Computed values

| compound | space group | method | remark | ΔE_mix vs. I-42m RbTl2NbSe4 and I-42m RbTl2TaSe4 [meV per atom] |
|---|---|---|---|---|
| tetragonal NbTaTl4Rb2Se8 | P-42m | DFT-r2SCAN | doubtful: the cell and its end members may not have kept one structure | 0.034 |